DFT results

1. trigonal MgGeN2 [P3m1], Ge-site Sn (Sn_Ge), 1 in 9: PBE+D3(BJ) theoretical energy gap between occupied and unoccupied states 0.168 eV
2. trigonal W3MoS4Te4 [P3m1], Te-site Bi (Bi_Te) (site 4 of 4), 8.33% Bi: vdW-DF-cx theoretical energy gap between occupied and unoccupied states 0.000 eV
3. monoclinic SnGeSi10 [Cm], neutral vacancy on the Si sublattice (V_Si) (site 2 of 6), 36-atom cell: r²SCAN theoretical energy gap between occupied and unoccupied states 0.000 eV
4. Cs2MnS2 [Ibam], P substituting for S, 25% P: r²SCAN theoretical energy gap between occupied and unoccupied states 0.000 eV
5. Sn3SiGe4 [Cm]: vdW-DF-cx theoretical energy gap between occupied and unoccupied states 0.000 eV
6. In2PAs [P1], Cd substituting for In (site 2 of 6), 1 in 12: GGA-PBEsol theoretical energy gap between occupied and unoccupied states 0.000 eV
7. TeSe [C2], Bi substituting for Te (site 1 of 2), 16.7% Bi: r²SCAN theoretical energy gap between occupied and unoccupied states 0.000 eV
8. tetragonal Cu2InGaSe4 [I-4]: RPBE theoretical energy gap between occupied and unoccupied states 0.024 eV
9. brownmillerite Sr2In2O5 [Ima2], O-site P (P_O) (site 3 of 3), 5% P: HSE06@PBE theoretical energy gap between occupied and unoccupied states 1.260 eV, net spin magnetization integrated over the cell 1 Bohr magnetons, maximum spin magnetic moment on a single atom 0.234 Bohr magnetons
10. monoclinic GeSiO4 [P2_1/c], Ge-site Cr (Cr_Ge), 1 in 8: HSE06 theoretical energy gap between occupied and unoccupied states 1.898 eV, net spin magnetization integrated over the cell 2 Bohr magnetons, maximum spin magnetic moment on a single atom 1.723 Bohr magnetons
11. wurtzite ZnSe, Zn-site Fe (Fe_Zn), under +2% of biaxial strain in the (0001) plane, 25% Fe: LDA theoretical energy gap between occupied and unoccupied states 0.000 eV
12. SnSi3Ge4 [Amm2], Sb substituting for Sn, under -2% of biaxial strain in the (001) plane, 1 in 4: GGA-PBE theoretical energy gap between occupied and unoccupied states 0.000 eV
13. CdTe, Te-site Bi (Bi_Te), 1 in 16: HSE06 theoretical energy gap between occupied and unoccupied states 0.032 eV
14. Co3InSnS2 [R-3m], Sb substituting for Sn, 1 in 4: PW91 theoretical energy gap between occupied and unoccupied states 0.000 eV
15. trigonal GeSc4Te7 [P-3m1], neutral vacancy on the Sc sublattice (V_Sc) (site 2 of 2), 36-atom cell: GGA-PBE (remark: doubtful: the moment doesn't fit the electron count, so bands are partly filled on this k-mesh) theoretical energy gap between occupied and unoccupied states 0.000 eV
16. WS2, neutral W vacancy in a sheet, 36-atom cell: HSE06 theoretical energy gap between occupied and unoccupied states 0.796 eV
17. trigonal In6SbAs2P3 [P31m], In-site Fe (Fe_In) (next to 2 As, 1 P and 1 Sb), 1 in 18: GGA-PBE (remark: doubtful: the moment doesn't fit the electron count, so bands are partly filled on this k-mesh) theoretical energy gap between occupied and unoccupied states 0.000 eV
18. monoclinic Hg5SSe2Te2 [Cm], Hg-site Bi (Bi_Hg) (next to 3 Se and 1 Te), 1 in 15: GGA-PBEsol theoretical energy gap between occupied and unoccupied states 0.000 eV
19. triclinic Sn2Ge3Si3 [P1], Sn-site Al (Al_Sn) (next to 3 Si and 1 Sn), 1 in 8: r²SCAN+rVV10 theoretical energy gap between occupied and unoccupied states 0.000 eV
20. rhombohedral PbCdI4 [R-3m], Pb-site Al (Al_Pb), 1 in 4: PBE+D3(BJ) theoretical energy gap between occupied and unoccupied states 0.000 eV
21. SnSi3 [R3m], neutral Si vacancy (next to 3 Si and 1 Sn), 28-atom cell: GGA-PBE theoretical energy gap between occupied and unoccupied states 0.000 eV
22. 2H β-GaSe, neutral vacancy on the Se sublattice (V_Se), 32-atom cell: HSE06@PBE theoretical energy gap between occupied and unoccupied states 0.701 eV
23. hexagonal InTe [P6_3/mmc], neutral vacancy on the Te sublattice (V_Te), 32-atom cell: PBE+D3(BJ) theoretical energy gap between occupied and unoccupied states 0.031 eV
24. Pb3Zr2TiO9 [Pm], P substituting for O (site 8 of 9), 5.56% P: LDA theoretical energy gap between occupied and unoccupied states 0.000 eV